HfSn2GeO8 (space group Cm) was studied in SevenNet-0 (machine-learned potential), where its cell volume per atom equals 13.4 Å³/atom.